crystal & space group & system & theory & remark & result \\
\hline
UCoAl4 & P-62m & neutral uranium monovacancy, U-rich & r²SCAN & - & formation energy without structural relaxation 3.01 eV; net moment change 2.6 μ_B \\
Cd3BeTe4 & I-42m & neutral beryllium monovacancy, Be-rich & r²SCAN+rVV10 & - & formation energy without structural relaxation 2.59 eV; net moment change 0.0 μ_B \\
LaV3O9 & P21/m & neutral V vacancy, site 4f at 0.44 0.57 0.3, V-rich & r²SCAN & - & formation energy without structural relaxation 16.77 eV; net moment change 1 μ_B \\
Ca2AuZn4Si3 & P-4m2 & neutral silicon monovacancy, site 1b at 0.5 0.5 0, Si-rich & r²SCAN & ends as Zn on Si's site beside a vacancy of Zn & formation energy without structural relaxation 1.13 eV \\